{"formula": "BaRhGa2", "sg": "Pmmn", "xc": "r2SCAN meta-GGA", "number of electrons in occupied 5p states per Ba atom": 5.9, "EF-referenced center of mass of the occupied Ba 5p partial DOS [eV]": -13.79, "number of electrons in occupied 4d states per Rh atom": 8.5, "EF-referenced center of mass of the occupied Rh 4d partial DOS [eV]": -2.31, "number of electrons in occupied 4s states per Ga atom": 1.2, "EF-referenced center of mass of the occupied Ga 4s partial DOS [eV]": -6.41}
{"formula": "tetragonal Gd4ReBr4", "sg": "P4/ncc", "xc": "r2SCAN+rVV10", "size of the spin moment per gadolinium atom with spin-orbit interaction included [μB]": 7.10, "size of the spin moment per rhenium atom with spin-orbit interaction included [μB]": 0.64, "net μ_spin (SOC) [μB per formula unit]": 28.90}
{"formula": "tetragonal Cs2CuAuH6", "sg": "I4/mmm", "xc": "r2SCAN meta-GGA", "average partial charge on cesium by Bader partitioning [e]": 0.82, "average partial charge on copper by Bader partitioning [e]": 0.19, "average partial charge on gold by Bader partitioning [e]": 0.04, "average partial charge on hydrogen by Bader partitioning [e]": -0.31}
{"formula": "monoclinic Sr2Ir2Ga", "sg": "C2/c", "xc": "r2SCAN meta-GGA", "EFG Vzz (Sr) [×10²¹ V/m²]": 9.74, "EFG asymmetry parameter η at the Sr site": 0.81, "modulus of the strontium nuclear quadrupole coupling e²Qq/h [MHz]": 71.8, "highest-frequency Sr NQR line [MHz]": 11.3, "EFG Vzz (Ga) [×10²¹ V/m²]": -8.75, "EFG asymmetry parameter η at the Ga site": 0.71}